Computed values

orthorhombic Y₃Mg₂RhPt₂Zn (Amm2) / DFT (r2SCAN) / formation enthalpy: -0.91 eV per atom
trigonal Rb₂RhF₆ (rubidium rhodium fluoride) (P3̄m1) / DFT (r2SCAN) / formation enthalpy: -2.46 eV per atom
triclinic C₁₀H₁₂N₂OS₂ (P1̄) / r2SCAN+rVV10 / formation enthalpy: -0.06 eV per atom
C4H10CoKN2O7 (P2/c) / r2SCAN+U+rVV10 / formation enthalpy: -0.90 eV per atom
CeAc2N3 (Cmc21) / DFT (r2SCAN) / formation enthalpy: -1.38 eV per atom
Sc5TaIr6 (Immm) / DFT (r2SCAN) / formation enthalpy: -1.02 eV per atom
α-Fe₆Ga₅ / DFT (r2SCAN) / formation enthalpy: -0.11 eV per atom
Mg3Ir3Zn2B (P-62m) / DFT (r2SCAN) / formation enthalpy: -0.45 eV per atom